CaMgZnAl (space group F-43m) by LDA => mean atomic volume 20 Å³ per atom